{"compound": "LaCu2Zn2B", "space_group": "P4/mmm", "method": "HSE12s", "computed band gap [eV]": 0.00}